First-principles data

r2SCAN with HSE06 band edges predicts that a Mo atom occupying an As lattice site in tetragonal arsenic pentoxide (4a site at (0.1, 0.1, 0)) has a zero phonon line (hole capture at charge 0) of 2.66 eV, a relaxation energy (hole capture at charge 0) of 0.85 eV, a mean phonon energy (hole capture at charge 0) of 93 meV, a lower bound on the Huang Rhys factor (hole capture at charge 0) of 9.2, a classical barrier to nonradiative capture (hole capture at charge 0) of 0.96 eV and an emission peak if radiative (hole capture at charge 0) of 1.81 eV. DFT (r2SCAN) predicts that the (001) surface of TiW (P21/m) (ending in Ti3W over 4 W) has a work function of 4.42 eV. r2SCAN with HSE06 band edges gives Si vacancy in Y3CuSiS7 (P63) (remark: further charges may be stable) a zero phonon line (hole capture at charge -4) of 1.56 eV, a relaxation energy (hole capture at charge -4) of 0.19 eV, a mean phonon energy (hole capture at charge -4) of 20 meV, a lower bound on the Huang Rhys factor (hole capture at charge -4) of 9.4, a classical barrier to nonradiative capture (hole capture at charge -4) of 2.53 eV and an emission peak if radiative (hole capture at charge -4) of 1.37 eV. hybrid DFT (HSE06) predicts that a Nb atom occupying a Ti lattice site adjacent to the Ti vacancy in rutile (titanium dioxide) (remark: sensitive to the host's soft mode) has a binding energy (positive if they attract) (Fermi level at mid-gap) of 0.32 eV and a binding energy (positive if they attract) (Fermi level at the host's own trapped electron's level) of 0.21 eV. r2SCAN with HSE06 band edges gives the Al vacancy in alpha-LiAlSi2O6 (in the growth regime where the defect forms most readily) a formation energy with Fermi level at valence band top (charge +1) of 4.79 eV, a formation energy with Fermi level at valence band top (charge -2) of 9.99 eV and a formation energy with Fermi level at valence band top (charge -3) of 13.61 eV. hybrid DFT (HSE06) gives the (100) surface of AlAsO4 (I-4) (ending in O over O and AlAs, from the bulk band edges) an electron affinity of 4.81 eV. DFT (r2SCAN) predicts that the cubic TiFe4Sn (110) surface (No. 216) (terminated by a half-occupied layer of Fe over TiFe2Sn) has a tensile surface stress averaged over directions of 1.1 N/m. r2SCAN with HSE06 band edges predicts that a F atom occupying an O lattice site in monoclinic NaNO (No. 14) (4e site (0.03, 0.15, 0.86), in equilibrium with the decomposition products of the host) has a formation energy with Fermi level at valence band top (charge +1) of 0.44 eV, a formation energy with Fermi level at valence band top (charge 0) of 1.78 eV and a formation energy with Fermi level at valence band top (charge -1) of 4.28 eV. DFT (r2SCAN) predicts that a single scandium impurity atom in rhombohedral Eu2Mn5Al12 (No. 166) (remark: it replaces Eu; with a chemical potential of -1.01 eV for the replaced atom) has a heat of solution from its element of -0.67 eV. DD-RSH-CAM gives a Si atom occupying an Al lattice site in monoclinic Sr3Al2P4 (No. 15) (remark: further charges may be stable) a transition level above valence band (+1/0) of 1.96 eV, a transition level below conduction band (+1/0) of 0.22 eV, a transition level above valence band (0/-1) of 1.98 eV and a transition level below conduction band (0/-1) of 0.20 eV. hybrid DFT (HSE06) predicts that S on Cd's site in Cd4Se3S (Pmn21) (site 2a at 0 0.83 0.48) has a transition level above valence band (+2/+1) of 0.10 eV, a transition level below conduction band (+2/+1) of 1.62 eV, a transition level above valence band (+1/0) of 0.46 eV, a transition level below conduction band (+1/0) of 1.27 eV, a transition level above valence band (0/-2) of 1.54 eV and a transition level below conduction band (0/-2) of 0.18 eV. r2SCAN with HSE06 band edges gives a Be atom occupying an Al lattice site in CaFe2O4-type magnesium aluminate (Wyckoff 4c, x = 0.09, y = 0.25, z = 0.9, in the chemical potential limit that most favors the defect) (remark: further charges may be stable) a formation energy with Fermi level in mid gap of 1.48 eV. DFT (r2SCAN) gives the T′-neodymium cuprate (001) surface (No. 139) (terminated by a half-occupied layer of CuO2 over Nd) (remark: 4f moments left out) a moment within spheres of topmost atoms (Cu) of 0.43 μB. r2SCAN+rVV10 gives the cubic In4AsP3 (100) surface (No. 215) (terminated by a half-occupied layer of P over 2 In) an outer atoms move out from slab middle (P) of 0.01 Å. DFT (r2SCAN) gives the (01-12) surface of rhombohedral Ca3SiO5 (R3m) (ending in O over O and 2 O and, on the other side, ending in O over 2 O) a mean surface energy of 1.17 J/m² and a mean tensile surface stress averaged over directions of 1.3 N/m. DFT (r2SCAN) gives the triclinic Ag2CdZn3Ga2S8 (001) surface (No. 1) (terminated by AgGaS2 over S, from the bulk band edges) an electron affinity of 4.12 eV. r2SCAN+rVV10 with HSE06 band edges predicts that a Si-on-As antisite in cubic SiAs4Se8 (No. 216) (in the growth regime where the defect forms most readily) has a formation energy with Fermi level at valence band top (charge +1) of 0.68 eV, a formation energy with Fermi level at valence band top (charge 0) of 1.23 eV and a formation energy with Fermi level at valence band top (charge -1) of 2.02 eV. DFT (r2SCAN) predicts that the orthorhombic DyAgSe2 (001) surface (No. 19) (terminated by Se over DyAg, Se and Se, from the bulk band edges) (remark: 4f levels left out) has an ionization potential of 6.03 eV. DFT (r2SCAN) gives the MnP-type palladium monosilicide (011) surface (terminated by Si over Pd) a surface energy of 1.18 J/m2. DFT (r2SCAN) gives the cubic Ba2HoRuO6 (111) surface (No. 225) (terminated by a half-occupied layer of Ho over BaO3) (remark: 4f levels left out) a filled surface states above valence top of 0.29 eV and a tensile surface stress averaged over directions of 0.4 N/m. DFT (r2SCAN) predicts that the monoclinic BiMgVO5 (10-1) surface (No. 14) (terminated by a half-occupied layer of O over a half-occupied layer of O, O, BiMg, O, V, 2 O, V, O, BiMg, O, 2 O, 2 O and O, from the bulk band edges) has an ionization potential of 7.13 eV. r2SCAN on a learned potential's paths predicts that diffusion of interstitial O in hexagonal Y5Ge3O (No. 193) (path: the easiest) has a migration barrier of 0.71 eV. r2SCAN with HSE06 band edges gives a Li atom occupying a Hg lattice site in cubic Mg3HgS4 (No. 215) (in the growth regime where the defect forms most readily) a formation energy with Fermi level in mid gap of 0.51 eV. DFT (r2SCAN) predicts that the tetragonal gadolinium vanadate (101) surface (No. 141) (terminated by Gd over 2 O) has a surface energy of 1.04 J/m2. r2SCAN+rVV10 with HSE06 band edges gives interstitial Sb in cubic InAl3Sb4 (No. 215) a zero phonon line (hole capture at charge 0) of 0.78 eV and a relaxation energy (hole capture at charge 0) of 0.55 eV. DFT (r2SCAN) predicts that the orthorhombic HfFe2Si2 (100) surface (No. 57) (terminated by Si over Fe) has a tensile surface stress averaged over directions of 3.6 N/m. r2SCAN with HSE06 band edges gives a N atom occupying an O lattice site in tetragonal Ge3O4 (No. 135) (Wyckoff site 8h, x = 0.1, y = 0.62, z = 0, growth conditions giving the lowest defect formation energy) (remark: further charges may be stable) a formation energy with Fermi level at valence band top (charge 0) of 1.50 eV and a formation energy with Fermi level at valence band top (charge -1) of 2.37 eV. r2SCAN+rVV10 gives the (001) surface of Ba3Ga2Sb4 (C2/m) (ending in Ba over Sb) a tensile surface stress averaged over directions of -0.9 N/m. r2SCAN with HSE06 band edges predicts that interstitial Ca in monoclinic calcium pyrovanadate (No. 12) has a zero phonon line (hole capture at charge +1) of 3.55 eV, a relaxation energy (hole capture at charge +1) of 1.28 eV, an emission peak if radiative (hole capture at charge +1) of 2.27 eV and an emission width at 300 K (hole capture at charge +1) of 0.75 eV. r2SCAN with HSE06 band edges predicts that Ba vacancy in Ba3Sn2 (P43212) (site 4a at 0.18 0.18 0) has a unpaired electrons (charge 0) of 0.00, a unpaired electrons (charge -1) of 1 and a unpaired electrons (charge -2) of 0.00. DFT (r2SCAN) gives V(O)-mediated S(O) diffusion in rhombohedral alumina (No. 167) (corundum, charge state +2) a migration barrier (in all three dimensions) of 2.32 eV and a top of the highest hop in which the guest moves of 2.32 eV. DFT (r2SCAN) gives the C15 ScIr2 (111) surface (No. 227) (terminated by a half-occupied layer of Ir over Sc) a tensile surface stress averaged over directions of 2.4 N/m.